First-principles data

| crystal | case | method | remark | result |
|---|---|---|---|---|
| InGaZnO4 (amorphous, quench rate = 270 K/ps) | O atom (neighbours Ga at 1.84 Å (which has 4 O), Zn at 1.97 Å (4 O), In at 2.08 Å (6 O)), undefected host, quenched structure no. 6, broadening width 1 eV, energies corrected to reproduce the experimental peak in ZnO | r2SCAN with half a core hole | not checked against measurements; a learned potential made the glass | O K-edge XAS peak cross-section (1st of 3 peaks) 1.06 Mb; O K-edge XANES peak height (absolute cross section, 2nd of 3 peaks) 0.74 Mb; O K-edge XANES peak cross-section (peak 3 of 3) 0.74 Mb |
| amorphous oxide of Ga and Zn in the atomic ratio 5:1 | O atom (neighbours Ga at 1.94 Å (which has 3 O), Zn at 2.01 Å (4 O), Ga at 2.03 Å (4 O), Ga at 2.05 Å (5 O); 2.3 Å from the defect) at an O vacancy (charge 0; the missing O was bonded to 3 Ga; nearest metals Ga at 1.5 Å, Ga at 1.6 Å, Ga at 2.1 Å, Ga at 3.6 Å and Ga at 3.7 Å), 1 eV broadening, energies calibrated against the measured ZnO peak | r2SCAN with a full core hole | not checked against measurements; a learned potential made the glass | O K-edge XAS peak cross-section (1st of 5 peaks) 1.30 Mb; O K-edge XANES peak height (absolute cross section, 2nd of 5 peaks) 0.72 Mb; O K-edge XANES peak cross-section (peak 3 of 5) 0.64 Mb; photoabsorption cross-section σ at O K-edge peak 4 of 5 0.67 Mb; photoabsorption cross-section σ at O K-edge peak 5 of 5 0.41 Mb |
| amorphous oxide of In and Ga in the atomic ratio 2:1 | O atom (neighbours In at 2.07 Å (which has 5 O), In at 2.07 Å (5 O), In at 2.09 Å (6 O)), undefected host, quenched structure no. 6, broadening width 1 eV, energies corrected to reproduce the experimental peak in ZnO | r2SCAN with a full core hole | not checked against measurements; a learned potential made the glass | O K-edge XAS peak cross-section (1st of 4 peaks) 1.01 Mb; O K-edge XANES peak height (absolute cross section, 2nd of 4 peaks) 0.87 Mb; O K-edge XANES peak cross-section (peak 3 of 4) 0.40 Mb; photoabsorption cross-section σ at O K-edge peak 4 of 4 0.41 Mb |
| In-Ga-Zn oxide (amorphous, 1:4:1 metal atomic ratio) | O atom (neighbours Ga at 1.80 Å (which has 4 O), Ga at 1.94 Å (4 O), Zn at 1.97 Å (5 O)), undefected host, quenched structure no. 2, broadening width 1 eV, energies corrected to reproduce the experimental peak in ZnO | LAK with a full core hole on r2SCAN geometries | not checked against measurements; a learned potential made the glass | O K-edge XAS peak cross-section (1st of 3 peaks) 1.01 Mb; O K-edge XANES peak height (absolute cross section, 2nd of 3 peaks) 0.85 Mb; O K-edge XANES peak cross-section (peak 3 of 3) 0.41 Mb |